Computed values

According to GGA-PBEsol, In2ZnN in Cmcm, no. 63 (+1.5% uniaxial strain along [100]) has a computed band gap of 0.00 eV.
At the HSE level, PbZn7O8 in P3m1, no. 156 (+3% biaxial strain in the (0001) plane) shows a computed band gap of 2.09 eV.
According to SCAN+rVV10, La2CuAu3Pb4 in P-4m2, no. 115 has a computed band gap of 0.00 eV.
According to HSE12s, Hf2In2C in R-3m (+3% biaxial strain in the (0001) plane, other dimensions held) has a computed band gap of 0.00 eV.
According to r²SCAN+D3(BJ), HfZrV2Se8 in P2/m, no. 10 has a computed band gap of 0.00 eV.
As measured, unstrained CdAs2 (I4122) has a band gap of 1.0 eV (298 K). According to HSE, CdAs2 in I4122, no. 98 (-0.8% biaxial strain in the (100) plane) has a computed band gap of 0.95 eV.
Measurements on MgGeP2 (sphalerite, F-43m) find a band gap of 2.0 eV. According to DD-RSH-CAM, MgGeP2 in I-42d, no. 122 has a computed band gap of 2.11 eV.
At the revTPSS level, NiAgB2F8 in P-3m1, no. 164 shows a computed band gap of 0.00 eV.